Computed values

r²SCAN+rVV10 run on monoclinic C3H9Br3P2 (P21/c, No. 14) finished: elastic constant C46 = -1.1 GPa
r²SCAN+rVV10 run on monoclinic CdSbAt (P21/m, No. 11) finished: elastic constant C46 = -0.9 GPa
DFT-r2SCAN run on Zr2Pt3Al5 (Cmc21) finished: elastic constant C11 = 271 GPa, elastic constant C12 = 101 GPa, elastic constant C13 = 114 GPa, elastic constant C22 = 252 GPa, elastic constant C23 = 99.9 GPa, elastic constant C33 = 205 GPa
r²SCAN+U run on triclinic La4FeGa3O12 (lanthanum iron gallium oxide) (P-1, No. 2) finished: elastic constant C45 = -0.7 GPa, elastic constant C46 = 1.3 GPa, elastic constant C56 = -0.5 GPa